First-principles data

One CO2 molecule in organosilicate glass (SiCOH) with two methyl groups to three Si (modelled as Si27C18O45H54) (at one cell's bottleneck, centred 1.95 Å from the nearest atom of the undisturbed glass, closest contact O to H 2.27 Å) was studied in rev-vdW-DF2 on r2SCAN+rVV10 geometries (remark: not checked against measurements; the glass is a bond-switching model), where its permeation activation energy EP (maximum along the most favorable pathway through the glass, measured from the free gas) equals -0.04 eV and its energy barrier for diffusion along the easiest path through the glass (highest point minus lowest-energy site) equals 0.38 eV.
A substitutional Mn impurity at the Ga site (Mn_{Ga}) in InGaZnO₄ in P2/m (Ga and Zn ordered in rows, charge +2, spin 1, about Cs symmetry, nucleus: In with 6 O at 2.13 to 2.28 Å, 3.61 Å from the atom with the most spin, mean of 2 alike) was studied in PBEsol on HSE06 geometries, where its ∫(ρ↑ − ρ↓) dV over the atom's Voronoi cell equals 0.004 electrons.
Within r2SCAN+rVV10, an unsupported (010) nanosheet comprising 6 cationic layers of m-ZrO₂ (P21/c) (1 H₂O adsorbed on each surface per 27 Å² cell) (remark: the same calculation in HSE06 missed its lab check; sensitive to the arrangement of H; the k-mesh can miss a band edge) is found to have a bulk-based ionization potential (IP) of the surface with higher E_vac of 7.10 eV and a bulk-referenced ionization potential on the side with the lower vacuum level of 6.84 eV.
the gas-phase dissociation PbH3 → PbH2 + H was studied in CCSD(T)//ωB97X-D3(BJ) (remark: not checked against measurements), where its energy required to break the bond at T = 0 K equals 1.30 eV.
gaseous InH3(NH3) (name: amminetrihydridoindium) was studied in ωB97X-D3(BJ), where its Hirshfeld charge of the indium atom equals 0.28 e, its Hirshfeld charge per terminal H on the central In atom equals -0.17 e and its Hirshfeld ligand charge q(NH₃) equals 0.25 e.
an As dangling bond (back-bonds to one As, one Ga and one In) near Al₂O₃ on In₀.₅Ga₀.₅As(001) with an As-terminated surface (1.4 Å into the In0.5Ga0.5As from interface 2, the lower As-terminated (001) face of In0.5Ga0.5As against Al2O3, total charge 0, reaction: As-H → bare As + H in a nearby bond) was studied in RPBE (remark: one path at one site in one model; the bonds that change differ from those named; not checked against measurements), where its energy of the transition state relative to the neutral passivated site alone equals 0.71 eV and its energy of the final state relative to the neutral passivated site alone equals -0.51 eV.
Within ωB97M-V//ωB97X-D3(BJ), gaseous Hf(OiPr) (name: isopropoxohafnium) (remark: spin-contaminated) is found to have a Hf 5d character of the vertically ionized orbital of 88 %, a contribution from outside the free atoms' occupied shells to the orbital emptied by vertical ionisation of 9 % and a hole-orbital RMS radius (vertical ionisation) of 1.4 Å.
A Si dangling bond (backed by two Si and one Ge, a centre of the Pb family) near the interface of SiO₂ on biaxially strained Si₀.₇₅Ge₀.₂₅(001) (in-plane lattice constant of Si) (0.9 Å into the Si0.75Ge0.25 from interface 1, total charge -1, reaction: Si-H + H in a bond of the channel → bare Si + H2) was studied in HSE06 (remark: one path at one site in one model; the bonds that change differ from those named; this method missed its lab check), where its activation barrier in the forward direction equals 0.93 eV.
Within r2SCAN with HSE06 band edges + a hydrogenic model with r2SCAN's band mass, interstitial Cu (Cuᵢ) in GaN (at the chemical-potential limit giving the lowest formation energy, Δμ(Cu) = -0.05 eV (elemental reference)) (remark: a lower state may be missing; not checked against measurements) is found to have a formation energy in the 0 charge state with the Fermi level at the valence band maximum of 5.66 eV.
Within r2SCAN+rVV10, the reaction RuCp2 → C10H9Ru* + H* (by C-H scission, with the H going to the surface's N; RuCp2 = bis(cyclopentadienyl)ruthenium) at a full inhibitor layer of butanal (bound by butanal → C4H7O* + ½ H2; 5.6 per nm²) on clean (100)-oriented TiN surface (A = 1.78 nm² per cell) (remark: not checked against measurements; a spectator ligand has slipped on or left its metal; the inhibitors move aside, over an unknown barrier) is found to have an energy change of reaction from isolated reactants to adsorbed products of 2.99 eV.
Within rev-vdW-DF2 with spin-orbit coupling, a bilayer of α-In2Se3-type In2S3 (fourfold side up) on α-In2Se3-type In2S3 (fourfold side down) in AbBcA BcAaB stacking (sites lettered from the bottom, anions in capitals) (remark: not checked against measurements) is found to have a valence band edge Ev relative to the upper vacuum level (at fractional position 0.41 along the line from Γ to K) of -5.614 eV, a layer 1 character of the valence-band maximum (bottom layer = 1) of 50 %, a layer 2 character of the valence-band maximum (bottom layer = 1) of 50 %, a Γ-valley conduction band edge Ec relative to the vacuum level on the upper side of -4.752 eV, a fraction of the CBM state localized on layer 1 from the bottom of 50 % and a fraction of the CBM state localized on layer 2 from the bottom of 50 %.
The metal atom (of those within 4 Å) whose 1s level changes most at interstitial H (charge +1) in amorphous oxide with a metal composition of In:Ga:Zn = 4:2:3 was studied in HSE06 ΔSCF on r2SCAN geometries (remark: not checked against measurements; a learned potential made the glass; some sites include a lasting rearrangement of the glass), where its Zn 2p ΔBE spread (1σ over the 11 selected sites that are Zn) equals 0.23 eV.
Within r2SCAN, Mn on La's site in hexagonal La2O3 in P-3m1 (net spin 2 μB at charge +4 and 1 μB at charge +3) (remark: the spin is unsure; may be a broken-symmetry spin state; one charge would lose its carrier to a band; the host also self-traps holes; from an extrapolated curve; such barriers missed their lab check, and real ones can be far lower) is found to have a Marcus-theory energy barrier to hole capture, initial charge +3 of 0.30 eV.
Within ωB97X-D3(BJ), gaseous FeI2(CO)⁻ (quartet, anion of: carbonyldiiodoiron) is found to have a Fe(center)–I(ligand) distance of 2.590 Å, a distance between Fe and C of 1.821 Å, an angle C-Fe-I of 116 deg and a θ_I-Fe-I of 128 deg.
Within r2SCAN + Boltzmann transport with a constant mean free path, BaAlGe in P-6m2 (relaxed using the r2SCAN functional) (remark: not checked against measurements; the lattice has imaginary phonons at 295 K in one or more functionals) is found to have a relative resistivity change in a transverse magnetic field (orbital effect, averaged over three axes, B times mean free path of 100 T nm) of 0.50 %, a relative resistivity change in a transverse magnetic field (orbital effect, averaged over three axes, B times mean free path of 1000 T nm) of 28 %, a longitudinal Lorentz-force magnetoresistance Δρ/ρ0 (three-axis mean, B × mean free path = 100 T nm) of 0.25 % and a longitudinal Lorentz-force magnetoresistance Δρ/ρ0 (three-axis mean, B × mean free path = 1000 T nm) of 12 %.
the second transition state in the aqueous oxidation of the Si-Sn bond of SiH2(OH)-SnH3 (a cluster model of SiGeSn) by HO2⁻ (3 further explicit waters, etchant at 1 mol/L, multistep oxidation; at this point: Si-Sn breaks) was studied in B3LYP-D4/C-PCM, where its silicon–tin separation along the bond to the leaving group equals 2.758 Å and its imaginary frequency magnitude equals 93 cm^-1.
A pair made of interstitial H and a substitutional F impurity at the O site (Hᵢ–F_{O}) in monoclinic HfO₂ in P2₁/c (charge +1, spin 1/2, on the O site with 3 Hf at a mean 2.08 Å, about C1 symmetry, nucleus: Hf with 7 O at 2.10 to 2.23 Å and 1 H at 2.34 Å, with the most spin) was studied in r2SCAN on HSE06 geometries (remark: hardly checked against measurements for such a metal; this charge is never the stable one; the orbital term is left out, and may be large; the isotropic part lacks core polarization), where its isotropic hyperfine coupling constant of ¹⁷⁷Hf equals -11.7 MHz and its ¹⁷⁷Hf anisotropic hyperfine parameter b (A∥ = a + 2b) equals 5.49 MHz.
Within ωB97X-D3(BJ), gaseous CH3CH2SSiH2OSiH2OH is found to have a permanent dipole moment of 2.66 D.
CHCHCHCCH dissociation into CHCHCCH and CH on the Si-terminated (011) surface of IrSi (lattice axes b < a < c) was studied in optB88-vdW//rev-vdW-DF2 (remark: the same calculation in rev-vdW-DF2 missed its lab check), where its activation energy (Ea) relative to the adsorbed reactant state equals 1.55 eV.
the gas-phase oxygen transfer Ir(C2H4)Cp + N2O → IrO(C2H4)Cp + N2 was studied in ωB97X-D3(BJ) (remark: spin-contaminated), where its entropy of activation at 298 K with respect to the free reactants (singlet channel, 1 bar standard state) equals -150.0 J/(mol K) and its zero-point energy correction to the activation enthalpy from separated reactants (singlet pathway) equals -1.1 kJ mol⁻¹.
Within optB88-vdW//rev-vdW-DF2, the reaction ScCp2Cl* + Al* → ScCp2* + AlCl* on Al/Sc-terminated Al3Sc(111) (remark: this method puts whole depositions too far uphill) is found to have a ΔE_rxn (species adsorbed separately) of 0.20 eV.
a lone Cl atom on a substrate-free monolayer of hexagonal BN with one vacant B site (saddle-point configuration for penetration) was studied in r2SCAN+rVV10, where its total m_spin equals 0.00 μ_B.
a parallel bilayer of SnS2 on H-MoTe2 midway between AbA BcA and AbA CaB stacking (atomic planes listed from the bottom, A/B/C for anions, layers strained to share one in-plane unit cell) was studied in rev-vdW-DF2 (remark: not checked against measurements; rough, as the gap is nearly or fully closed), where its electrostatic potential difference (vacuum above minus vacuum below) equals -207.4 mV.
The reaction Si-OH + H2 → Si-H + H2O of one molecule with one Si-OH bond in a-SiO₂ with OH:Si = 1:6 (Si₃₆O₇₅H₆ cell) (at one 1.62 Å bond picked for a low transition state, with the attacked Si bonded to 4 O, and the leaving O to 1 H and 1 Si at an angle of 118° to the bond, at the transition state) was studied in r2SCAN+rVV10 (remark: the glass is a bond-switching model), where its partial charge of the attacked silicon from Bader analysis equals 3.20 e, its leaving O Bader charge equals -1.42 e, its Bader charge on the attacking H atom of the molecule equals -0.57 e and its Bader charge on the transferred H atom equals 0.55 e.
Within PBE0-D3(BJ)//ωB97X-D3(BJ), the gas-phase dissociative ionization e⁻ + GeHF3 → GeF3 + H⁺ + 2 e⁻ (remark: not checked against measurements) is found to have a thermochemical threshold Eth(0 K) of 17.11 eV.
an antiparallel two-layer stack with HfS₂ below, PtSe₂ above and atomic planes ordered AbC BaC from the bottom up (atomic planes listed from the bottom, A/B/C for anions, layers strained to share one in-plane unit cell) was studied in rev-vdW-DF2 (remark: not checked against measurements), where its calculated band gap equals 0.3 eV.
Within r2SCAN+rVV10//rev-vdW-DF2, solid C12H27B (SMILES CC(C)(C)B(C(C)(C)C)C(C)(C)C) (molecular crystal, space group P63) (remark: the same calculation in rev-vdW-DF2 missed its lab check on differences between like compounds) is found to have a magnitude of the static lattice energy (vibrations neglected) of 79.7 kJ mol⁻¹ and a ΔH_sub(298 K) of 76.7 kJ mol⁻¹.
Within r2SCAN ΔSCF on HSE06 geometries, a Si atom (bonded to 1 H at 1.48 Å and 3 C at 1.89 to 1.90 Å; 0.7 Å into the 4H-SiC from the interface at the Si face (0001) of 4H-SiC) in a stack of SiO₂/4H-SiC structure (polar faces) after nitridation (remark: atoms' shifts narrowly missed their lab check; one small model of the interface; the frozen core made Si's shifts 12% too large in test molecules) is found to have a silicon 2p binding energy minus its average over the interior of the 4H-SiC of -0.01 eV.
A C atom (bonded to 3 H and Si; one of 3 alike) of intact adsorbed SiHMe3 on pristine C54 TiSi₂(001) (coverage = 0.64/nm2) was studied in r2SCAN on r2SCAN+rVV10 geometries (remark: the thin slab distorts; the surface is metastable, as it has a lower form; at best metastable, as a reacted form is lower), where its ground-state q_Bader(C) equals -0.80 e and its range (max − min) of C 1s shifts over like atoms in the initial-state approximation equals 0.06 eV.
The reaction MoCl5 → MoCl4* + Cl* at a full inhibitor layer of 1-hexyne (bound by BuCCH → C6H9* + ½ H2; 5.4 per nm²), less one molecule per cell, on clean (110) facet of W (A = 1.48 nm² per cell) was studied in r2SCAN+rVV10 (remark: not checked against measurements; an unconfirmed saddle; other bonds change too; the inhibitors move aside, over an unknown barrier; the top may be a constrained point on the way into the layer), where its energy of the transition state with respect to the separated reactants equals -0.87 eV and its change in transition-state energy on inhibition, inhibited minus uninhibited, most favourable site on each surface equals 5.89 eV.
Within PBEsol, the band of the antisymmetric C-H stretch of CH2 bonded to C and Si (mixed with the antisymmetric C-H stretch of CH2 bonded to two C; one mode per cell) at the reacting site after the step Si-H* + Si(nPr)Cl3 → Si-Si(nPr)Cl2* + HCl on Si(100)-(2×1)-H phase with all dimers doubly occupied as H–Si–Si–H (in-plane cell area of 1.2 nm²) (remark: the product may have lower forms) is found to have a harmonic wavenumber of 2983 cm^-1.
Within r2SCAN+rVV10 on rescaled PBEsol geometries, the (3 3 -2) face of Mo in Im-3m (stepped surface with (110) terraces, unreconstructed) (remark: not checked against measurements) is found to have an electron work function of 4.1 eV.